## AlH3 on Cu(111)
RPBE//rev-vdW-DF2 results
remark: the same calculation in rev-vdW-DF2 missed its lab check on binding energies; some starts fell apart, so it may be short-lived
Gibbs free energy change on adsorption (harmonic) at 200 °C and 10 Pa: -0.01 eV
Gibbs free energy change on adsorption (harmonic) at 300 °C and 10 Pa: 0.23 eV
Gibbs free energy change on adsorption (harmonic) at 400 °C and 10 Pa: 0.46 eV

## CH3C(CH3)NH adsorbed on Al-terminated Al3Ta(110)
RPBE//rev-vdW-DF2 results
remark: the same calculation in rev-vdW-DF2 missed its lab check on binding energies
Gibbs free energy change on adsorption (harmonic) at 200 °C and 10 Pa: 0.62 eV
Gibbs free energy change on adsorption (harmonic) at 300 °C and 10 Pa: 0.87 eV
Gibbs free energy change on adsorption (harmonic) at 400 °C and 10 Pa: 1.12 eV

## AlH(CH3)Cl adsorbed on Al/Sc-terminated Al3Sc(111)
r²SCAN+rVV10//rev-vdW-DF2 results
remark: the same calculation in rev-vdW-DF2 missed its lab check on binding energies; some starts fell apart, so it may be short-lived
Gibbs free energy change on adsorption (harmonic) at 200 °C and 10 Pa: -0.56 eV
Gibbs free energy change on adsorption (harmonic) at 300 °C and 10 Pa: -0.29 eV
Gibbs free energy change on adsorption (harmonic) at 400 °C and 10 Pa: -0.03 eV

## HCN adsorbate on a Si/Ti-terminated (131) slab of C54-type TiSi2 (bulk axes a < b < c)
RPBE//rev-vdW-DF2 results
remark: the same calculation in rev-vdW-DF2 missed its lab check on binding energies; the surface itself rearranges
Gibbs free energy change on adsorption (harmonic) at 200 °C and 10 Pa: -0.05 eV
Gibbs free energy change on adsorption (harmonic) at 300 °C and 10 Pa: 0.21 eV
Gibbs free energy change on adsorption (harmonic) at 400 °C and 10 Pa: 0.47 eV

## SiFI3/t-WSi2(112) (Si-terminated)
rev-vdW-DF2 results
remark: this method missed its lab check on binding energies
Gibbs free energy change on adsorption (harmonic) at 200 °C and 10 Pa: 0.58 eV
Gibbs free energy change on adsorption (harmonic) at 300 °C and 10 Pa: 0.85 eV
Gibbs free energy change on adsorption (harmonic) at 400 °C and 10 Pa: 1.11 eV

## IrF5 on Ir(111)
rev-vdW-DF2 results
remark: this method missed its lab check on binding energies
Gibbs free energy change on adsorption (harmonic) at 200 °C and 10 Pa: -2.20 eV
Gibbs free energy change on adsorption (harmonic) at 300 °C and 10 Pa: -1.90 eV
Gibbs free energy change on adsorption (harmonic) at 400 °C and 10 Pa: -1.61 eV

## CH2CCH2 on Mo(321)
optB88-vdW//rev-vdW-DF2 results
remark: the same calculation in rev-vdW-DF2 missed its lab check on binding energies
Gibbs free energy change on adsorption (harmonic) at 200 °C and 10 Pa: -1.55 eV
Gibbs free energy change on adsorption (harmonic) at 300 °C and 10 Pa: -1.27 eV
Gibbs free energy change on adsorption (harmonic) at 400 °C and 10 Pa: -1.00 eV

## SiH4 adsorbed at the Ni-terminated (100) face of δ-Ni2Si, with axes b < a < c
RPBE//rev-vdW-DF2 results
remark: the same calculation in rev-vdW-DF2 missed its lab check on binding energies
Gibbs free energy change on adsorption (harmonic) at 200 °C and 10 Pa: 0.02 eV
Gibbs free energy change on adsorption (harmonic) at 300 °C and 10 Pa: 0.25 eV
Gibbs free energy change on adsorption (harmonic) at 400 °C and 10 Pa: 0.48 eV

## CH3C(CH3)O on Ru(0001)
optB88-vdW//rev-vdW-DF2 results
remark: the same calculation in rev-vdW-DF2 missed its lab check on binding energies
Gibbs free energy change on adsorption (harmonic) at 200 °C and 10 Pa: 0.28 eV
Gibbs free energy change on adsorption (harmonic) at 300 °C and 10 Pa: 0.57 eV
Gibbs free energy change on adsorption (harmonic) at 400 °C and 10 Pa: 0.85 eV

## MoCl4/t-MoSi2(112) (Si-terminated)
r²SCAN+rVV10//rev-vdW-DF2 results
remark: the same calculation in rev-vdW-DF2 missed its lab check on binding energies
Gibbs free energy change on adsorption (harmonic) at 200 °C and 10 Pa: -1.32 eV
Gibbs free energy change on adsorption (harmonic) at 300 °C and 10 Pa: -1.04 eV
Gibbs free energy change on adsorption (harmonic) at 400 °C and 10 Pa: -0.77 eV

## adsorbed AlH2(acac) on the mixed Al/Co-terminated CoAl(110) surface, acac: acetylacetonate
r²SCAN+rVV10//rev-vdW-DF2 results
remark: the same calculation in rev-vdW-DF2 missed its lab check on binding energies; some starts fell apart, so it may be short-lived; the slab's lower magnetic state isn't used
Gibbs free energy change on adsorption (harmonic) at 200 °C and 10 Pa: -2.64 eV
Gibbs free energy change on adsorption (harmonic) at 300 °C and 10 Pa: -2.36 eV
Gibbs free energy change on adsorption (harmonic) at 400 °C and 10 Pa: -2.09 eV

## CH3CHNCH3(ads) on Al-terminated CuAl2(001), θ phase
RPBE//rev-vdW-DF2 results
remark: the same calculation in rev-vdW-DF2 missed its lab check on binding energies
Gibbs free energy change on adsorption (harmonic) at 200 °C and 10 Pa: 0.26 eV
Gibbs free energy change on adsorption (harmonic) at 300 °C and 10 Pa: 0.55 eV
Gibbs free energy change on adsorption (harmonic) at 400 °C and 10 Pa: 0.83 eV

## Ru(C6H6)(chd) adsorbed on Ru/Si-terminated CsCl-type RuSi(110), chd: 1,3-cyclohexadiene
optB88-vdW//rev-vdW-DF2 results
remark: the same calculation in rev-vdW-DF2 missed its lab check on binding energies
Gibbs free energy change on adsorption (harmonic) at 200 °C and 10 Pa: 0.44 eV
Gibbs free energy change on adsorption (harmonic) at 300 °C and 10 Pa: 0.71 eV
Gibbs free energy change on adsorption (harmonic) at 400 °C and 10 Pa: 0.98 eV

## cyclopentadiene molecule adsorbed on the (111) face of rhodium
optB88-vdW//rev-vdW-DF2 results
remark: the same calculation in rev-vdW-DF2 missed its lab check on binding energies
Gibbs free energy change on adsorption (harmonic) at 200 °C and 10 Pa: -0.84 eV
Gibbs free energy change on adsorption (harmonic) at 300 °C and 10 Pa: -0.56 eV
Gibbs free energy change on adsorption (harmonic) at 400 °C and 10 Pa: -0.28 eV

## SiH3Cl adsorbed on CoSi(100) exposing both Co and Si atoms
r²SCAN+rVV10//rev-vdW-DF2 results
remark: the same calculation in rev-vdW-DF2 missed its lab check on binding energies; the slab's lower magnetic state isn't used
Gibbs free energy change on adsorption (harmonic) at 200 °C and 10 Pa: -0.55 eV
Gibbs free energy change on adsorption (harmonic) at 300 °C and 10 Pa: -0.30 eV
Gibbs free energy change on adsorption (harmonic) at 400 °C and 10 Pa: -0.05 eV

## NHCHCHNH adsorbed on Al/Ni-terminated NiAl(110)
rev-vdW-DF2 results
remark: this method missed its lab check on binding energies
Gibbs free energy change on adsorption (harmonic) at 200 °C and 10 Pa: -0.80 eV
Gibbs free energy change on adsorption (harmonic) at 300 °C and 10 Pa: -0.50 eV
Gibbs free energy change on adsorption (harmonic) at 400 °C and 10 Pa: -0.20 eV

## CH3OH(ads) on the mixed Ni–Si termination of NiSi(010) (unit cell edges b < a < c)
rev-vdW-DF2 results
remark: this method missed its lab check on binding energies
Gibbs free energy change on adsorption (harmonic) at 200 °C and 10 Pa: 0.32 eV
Gibbs free energy change on adsorption (harmonic) at 300 °C and 10 Pa: 0.56 eV
Gibbs free energy change on adsorption (harmonic) at 400 °C and 10 Pa: 0.80 eV

## Si-terminated IrSi(011) slab (axes b < a < c) carrying adsorbed CH2NH
rev-vdW-DF2 results
remark: this method missed its lab check on binding energies
Gibbs free energy change on adsorption (harmonic) at 200 °C and 10 Pa: -0.31 eV
Gibbs free energy change on adsorption (harmonic) at 300 °C and 10 Pa: -0.03 eV
Gibbs free energy change on adsorption (harmonic) at 400 °C and 10 Pa: 0.24 eV

## CO2 on Pt(111)
optB88-vdW//rev-vdW-DF2 results
remark: the same calculation in rev-vdW-DF2 missed its lab check on binding energies
Gibbs free energy change on adsorption (harmonic) at 200 °C and 10 Pa: 0.72 eV
Gibbs free energy change on adsorption (harmonic) at 300 °C and 10 Pa: 0.91 eV
Gibbs free energy change on adsorption (harmonic) at 400 °C and 10 Pa: 1.09 eV

## BF3 adsorbed on W(110)
rev-vdW-DF2 results
remark: this method missed its lab check on binding energies
Gibbs free energy change on adsorption (harmonic) at 200 °C and 10 Pa: 0.55 eV
Gibbs free energy change on adsorption (harmonic) at 300 °C and 10 Pa: 0.79 eV
Gibbs free energy change on adsorption (harmonic) at 400 °C and 10 Pa: 1.03 eV

## AlH(CH3)Br on Al-terminated Al3Ti(110)
RPBE//rev-vdW-DF2 results
remark: the same calculation in rev-vdW-DF2 missed its lab check on binding energies
Gibbs free energy change on adsorption (harmonic) at 200 °C and 10 Pa: 0.17 eV
Gibbs free energy change on adsorption (harmonic) at 300 °C and 10 Pa: 0.44 eV
Gibbs free energy change on adsorption (harmonic) at 400 °C and 10 Pa: 0.71 eV

## EtCpH adsorbed on Al/Ir-terminated IrAl(110), EtCpH: 1-ethylcyclopentadiene
r²SCAN+rVV10//rev-vdW-DF2 results
remark: the same calculation in rev-vdW-DF2 missed its lab check on binding energies
Gibbs free energy change on adsorption (harmonic) at 200 °C and 10 Pa: -0.96 eV
Gibbs free energy change on adsorption (harmonic) at 300 °C and 10 Pa: -0.66 eV
Gibbs free energy change on adsorption (harmonic) at 400 °C and 10 Pa: -0.36 eV